First-principles data

compound	symmetry	case	lab value	functional	result
As$_{4}$Te$_{4}$	P2$_{1}$/c, monoclinic	-	-	the study of doping limits (r²SCAN+rVV10, against HSE06's band edges)	n-type doping limit below the CBM 0.22 eV
Pt$_{8}$Sn	I4/mmm, tetragonal	-	-	DFT (r2SCAN)	formation energy -0.17 eV per atom
AgMg$_{2}$GaTe$_{4}$	Pmn2$_{1}$, orthorhombic	-	-	DFT (r2SCAN)	cell volume per atom 32.3 A^3/atom
Ba3(BO3)As	P63/mmc	-	-	hybrid DFT (HSE06)	theoretical E$_{gap}$ 2.29 eV
Ba$_{4}$CaTi$_{5}$O$_{15}$	P4/mmm, tetragonal	-	-	hybrid DFT (HSE06)	theoretical E$_{gap}$ 3.20 eV
La$_{2}$O$_{2}$Te	I4/mmm, tetragonal	-	-	hybrid DFT (HSE06)	theoretical smallest direct band-gap energy E$_{g}$,dir 3.06 eV; theoretical E$_{g}$ (with SOC) 2.58 eV; density 6.52 g/cc; formation energy ΔE$_{cp}$ relative to the most competing phases -206 meV atom⁻¹
Sc$_{8}$C$_{4}$N	R$\bar{3}$m, rhombohedral	-	-	the RPA on formation and cohesion (on r²SCAN's orbitals)	ΔE$_{f}$^RPA -0.78 eV per atom; E$_{coh}$ (RPA) 5.75 eV per atom
hcp Hf	P63/mmc	(11-23) surface	Hf (hcp, P63/mmc): work function = 3.9 eV (photoemission)	DFT (r2SCAN)	workfunction 3.36 eV